Simulation summary

[DFT (r2SCAN)] ramsdellite titanium(IV) oxide [Pnma, #62], P replacing O (PO) (site 1 of 2), substituted fraction x = 1/16: energy of substitution = 6.88 eV
[OFR2] V₆IrNi [Pm-3, #200], Mn replacing Ir (Mn_Ir), substituted fraction x = 1/4 (remark: doubtful: it includes the strain energy of another functional's geometry): energy of substitution = 1.27 eV
[PET-OMat-S (machine-learned potential)] ScSnTe [P4/nmm], In substituting for Sc, 1 in 8: energy of substitution = 2.87 eV
[PET-MAD-S 1.6 (machine-learned potential)] BaCuBi [P-6m2, #187], Ag replacing Cu (AgCu), substituted fraction x = 1/8: energy of substitution = -0.22 eV
[DFT (LDA)] PdHgRh₂O₆ [Cmmm, #65], S replacing O (SO) (2-fold site), substituted fraction x = 1/18 (remark: doubtful: it includes the strain energy of another functional's geometry): energy of substitution = 1.79 eV
[DFT-PBEsol] IrAl₆Si₂ [P31m, #157], Ru replacing Ir (RuIr), substituted fraction x = 1/6: energy of substitution = 0.78 eV
[hybrid DFT (HSE06)] Ta₃Nb₅P₈ [Amm2, #38], Mo replacing Nb (MoNb) (site 3 of 4), substituted fraction x = 1/10 (remark: doubtful: it includes the strain energy of another functional's geometry): energy of substitution = 0.98 eV
[DFT-PBEsol] CrB-type nickel monoboride, Li replacing Ni (LiNi), substituted fraction x = 1/12: energy of substitution = 0.83 eV
[SevenNet-0 (machine-learned potential)] 2H-copper(I) gallium oxide, Sn replacing Ga (SnGa), substituted fraction x = 1/8: energy of substitution = 1.54 eV
[MACE-MPA-0 (machine-learned potential)] K₄Ta₃NbO₁₂ [R-3m, #166], Sr replacing K (SrK) (site 1 of 2), substituted fraction x = 1/8: energy of substitution = -2.58 eV
[DFT (r2SCAN)] V₂Pt₃ [I4/mmm, #139], Pd replacing Pt (Pd_Pt) (next to 8 Pt and 4 V), substituted fraction x = 1/15: energy of substitution = 0.43 eV
[DFT (r2SCAN)] Ga₄NPAs₂ [Pmm2, #25], Si replacing P (SiP), substituted fraction x = 1/4: energy of substitution = 1.77 eV
[hybrid DFT (HSE06)] Cd₈SSe₃Te₄ [P3m1, #156], Cl replacing Se (ClSe) (site 2 of 3), substituted fraction x = 1/9 (remark: doubtful: it includes the strain energy of another functional's geometry): energy of substitution = 0.66 eV
[AM05] thortveitite-type indium digermanate [C2/m, #12], Bi replacing Ge (BiGe), substituted fraction x = 1/6 (remark: doubtful: it includes the strain energy of another functional's geometry): energy of substitution = 3.83 eV
[DFT (r2SCAN)] Hf₃ZrO [Pm-3m, #221], S replacing O (SO), substituted fraction x = 1/8 (remark: doubtful): energy of substitution = 2.90 eV
[MACE-MPA-0+D3(BJ) (machine-learned potential)] chalcopyrite zinc tin diarsenide [I-42d, #122], W replacing Zn (WZn), substituted fraction x = 1/8: energy of substitution = 2.80 eV
[MACE-MPA-0 (machine-learned potential)] β-uranium(V,VI) oxide, Er replacing U (ErU) (site 1 of 3), substituted fraction x = 1/12: energy of substitution = -0.46 eV
[DFT (r2SCAN)] Cs2MgSnTe4 [I-42m], Rb substituting for Cs, 1 in 8: energy of substitution = 0.11 eV
[SevenNet-l3i5 (machine-learned potential)] Pt₂Pd₄GeSi₂ [P1, #1], Cu replacing Pt (CuPt) (3-fold site), substituted fraction x = 1/6: energy of substitution = 0.73 eV
[r2SCAN+D3(BJ)] Hf₂ZrSnSe₈ [P2/m, #10], S replacing Se (SSe) (site 2 of 4), substituted fraction x = 1/16 (remark: doubtful: it includes the strain energy of another functional's geometry): energy of substitution = -0.40 eV
[DFT-PBEsol] ZrTi2N3 [P-3m1], C substituting for N (site 4 of 4), 1 in 24: energy of substitution = 2.02 eV
[DFT-PBEsol] Ba₂WO₅ [Pnma, #62], Er replacing Ba (ErBa) (site 1 of 2), substituted fraction x = 1/8: energy of substitution = 0.14 eV
[PET-OMAD-S (machine-learned potential)] CrTi2Ge2 [P4/mbm], Ta substituting for Ti, 1 in 12: energy of substitution = 0.70 eV
[r2SCAN+D3(BJ)-ATM] MgTiGa2 [P4/mmm], Cd substituting for Mg, 1 in 8 (remark: doubtful: it includes the strain energy of another functional's geometry): energy of substitution = 0.46 eV
[hybrid DFT (HSE06)] BeCdSe₂ [I-42d, #122], Mg replacing Be (MgBe), substituted fraction x = 1/8 (remark: doubtful: it includes the strain energy of another functional's geometry): energy of substitution = -0.82 eV
[MACE-MPA-0 (machine-learned potential)] ScTi₂Co₃ [P4/mmm, #123], Au replacing Co (AuCo) (13-fold site), substituted fraction x = 1/12: energy of substitution = 0.14 eV
[DFT-PBEsol] HgIn₄P₄S [R3m, #160], As replacing S (AsS), substituted fraction x = 1/4: energy of substitution = 1.50 eV
[DFT-PBEsol] ScZrGa₄ [F-43m, #216], W replacing Zr (WZr), substituted fraction x = 1/4: energy of substitution = 2.65 eV
[BEEF-vdW] Co₂NiAg [P4/mmm, #123], Fe replacing Ni (FeNi), substituted fraction x = 1/8 (remark: doubtful: it includes the strain energy of another functional's geometry): energy of substitution = -0.08 eV
[r2SCAN-L] Ti₄VGa₃ [I4/mmm, #139], Sn replacing Ga (Sn_Ga) (8-fold site), substituted fraction x = 1/12 (remark: doubtful: it includes the strain energy of another functional's geometry): energy of substitution = 0.56 eV
[DFT-PBEsol] In₃GaP₂Sb₂ [P1, #1], Sn replacing Sb (SnSb) (site 2 of 2), substituted fraction x = 1/8: energy of substitution = 0.58 eV
[MACE-MPA-0 (machine-learned potential)] MoPd₆Al [P4/mmm, #123], Pb replacing Mo (PbMo), substituted fraction x = 1/4: energy of substitution = -0.71 eV